DFT results

BaAu$_4$Ga$_4$ (P4$_2$/nmc, No. 137) by r²SCAN => unscreened plasma energy of free electrons 4.82 eV, least unscreened plasma energy over polarisations 4.11 eV, lowest plasmon 11.37 eV, plasmonic quality −ε1/ε2 at 633 nm 0.50, sunlight absorbed by an opaque piece 29 %, daylight through a 10 nm film 22 %
C$_6$H$_7$NO$_6$S$_2$ (P$\bar{1}$, No. 2) by r2SCAN+rVV10 shifted to the HSE06 gap => refractive index at 589 nm (at 21° from a) 1.65, refractive index at 589 nm (at 29° from c) 1.84, refractive index at 589 nm (at 37° from b) 1.85
GdBiF$_6$ (Amm2, No. 38) by r²SCAN => energy above hull 22 meV/atom, cohesive energy 4.94 eV/atom, density 7.66 g/cm³, formation energy with spin-orbit coupling -3.411 eV/atom
CuZn$_{13}$ (C2/m, No. 12) by r²SCAN => states at the Fermi level per eV per atom of its element (Cu 3d) 0.081, states at the Fermi level per eV per atom of its element (Zn 3d) 0.007
Na$_3$TlPa$_2$Se$_6$ (C2/m, No. 12) by r2SCAN+rVV10 => nearest neighbours (Pa–Se) 2.71 Å, nearest neighbours (Na–Se) 2.91 Å, nearest neighbours (Tl–Se) 3.18 Å
Na$_3$NiSiO$_4$(CO$_3$) (P2$_1$/m, No. 11) by r2SCAN+U => mean Bader charge (Na) 0.89 e, mean Bader charge (Ni) 1.50 e, mean Bader charge (Si) 3.30 e, mean Bader charge (C) 2.35 e, mean Bader charge (O) -1.40 e
CrTaO$_5$ (Pnma, No. 62) by HSE => calculated least direct gap 1.31 eV
Ba$_2$AgIn$_2$ (C2/m, No. 12) by r²SCAN => states at the Fermi level per eV per atom of its element (Ba 5d) 0.61, states at the Fermi level per eV per atom of its element (Ag 4d) 0.031, states at the Fermi level per eV per atom of its element (In 5s) 0.033, states at the Fermi level per eV per atom of its element (In 5p) 0.61
La$_6$Rh$_4$Ag (Cmcm, No. 63) by r²SCAN => mean Bader basin volume (La) 25.1 Å³, mean Bader basin volume (Rh) 29.8 Å³, mean Bader basin volume (Ag) 37.1 Å³
Cs$_3$Ba$_2$CeO$_6$ (C2/m, No. 12) by r²SCAN => volume 22.2 Å³/atom
KSmMgCl$_6$ (P$\bar{3}$1c, No. 163) by HSE (remark: 4f levels left out) => calculated band gap 6.47 eV
NiPd$_2$Zn$_5$ (I4/mmm, No. 139) by r²SCAN => interband ε2 (3 eV) 9.0, interband ε2 (5 eV) 7.2
C4H4CoN2O10V4 (P21/m) by r2SCAN+rVV10 => electron density of states mass 6.0 m_e, effective density of conduction states at 300 K 3.7e+20 per cm³, distance to the next conduction band of its spin 0.00 eV, distance to the conduction bottom of the other spin 0.34 eV, hole mass 4.5 m_e, hole density of states mass 5.6 m_e
VN3S2Cl2 (P-1) by r2SCAN+rVV10 => mean electron effective mass 9.20 m_e
full-Heusler Ba$_2$HgSn by r²SCAN => gap slope with pressure -38.6 meV/GPa, calculated gap slope with log volume 1.08 eV, calculated least direct gap slope with log volume 1.63 eV, hydrostatic bulk modulus 27.9 GPa
Ca2AgCoN2 (Pmmm) by r²SCAN => net magnetic moment 0.00 μB/atom
Na$_3$Ag$_2$SbO$_6$ (C2/m, No. 12) by HSE => calculated band gap 1.97 eV
ErTiGe (P4/nmm) by r²SCAN => wavelength (dip in reflectance) 700 nm, reflectance (dip in reflectance) 41 %
ScPt$_2$Al$_2$ (P2$_1$/m, No. 11) by r²SCAN => nearest neighbours (Pt–Al) 2.48 Å, nearest neighbours (Sc–Pt) 2.78 Å
La$_2$CoPt$_3$As$_4$ (P$\bar{4}$m2, No. 115) by r²SCAN => net magnetic moment 0.15 μB/atom
P$_4$N$_3$Cl$_{11}$ (R3, No. 146) by r2SCAN+rVV10 => calculated band gap 3.42 eV
ZrCu$_6$Al$_6$ (Immm, No. 71) by r²SCAN => absorption of a small sphere in water (400 to 700 nm) 14 μm²/μm³, absorption of a small sphere in water (700 to 1350 nm) 5.1 μm²/μm³
FePd5Al2 (Pbam) by r²SCAN => states at the Fermi level 0.36 per eV per atom
CsBa2UO5 (Immm) by HSE => calculated band gap 3.42 eV
CsMnSn$_2$Cl$_8$ (P$\bar{1}$, No. 2) by HSE => sizes of the largest moments within atomic spheres (Mn) 3.72 μB
MoMnRh$_2$ (I4/mmm, No. 139) by r²SCAN => field gradient Vzz (Mo) 2.39 ×10²¹ V/m², field gradient's asymmetry (Mo) 0.00, quadrupole coupling size (Mo) 1.27 MHz, highest NQR line (Mo) 0.382 MHz, field gradient Vzz (Mn) 0.09 ×10²¹ V/m², field gradient's asymmetry (Mn) 0.00
V$_2$Ni$_6$Ir (C2/m, No. 12) by r²SCAN => unscreened plasma energy of free electrons 2.98 eV, least unscreened plasma energy over polarisations 2.74 eV, plasmonic quality −ε1/ε2 at 633 nm 0.13, sunlight absorbed by an opaque piece 32 %, daylight through a 10 nm film 9 %, width of hyperbolic range 0.00 eV
K3ZrSe3 (C2/m) by r2SCAN+rVV10 => distance to the next valence band 2.36 eV
BaFe$_2$Nb$_2$(PO$_4$)$_6$ (P2$_1$/c, No. 14) by r2SCAN+U shifted to the HSE06 gap => refractive index at 589 nm (along b) 1.81, refractive index at 589 nm (at 46° from c) 1.82, refractive index at 589 nm (at 40° from a) 1.83
Pb$_2$SnAs$_2$S$_6$ (P$\bar{3}$, No. 147) by HSE => calculated band gap 1.28 eV
RbLiRhF$_6$ (P312, No. 149) by r²SCAN => effective density of valence states at 300 K 1.3e+21 per cm³, distance to the next valence band of its spin 0.01 eV, distance to the valence top of the other spin 0.35 eV
Sr$_2$NiAgAs$_2$ (P$\bar{6}$m2, No. 187) by r²SCAN => electrons per atom (filled shells, As 4p) 4.5, band centre from the Fermi level (filled shells, As 4p) -2.55 eV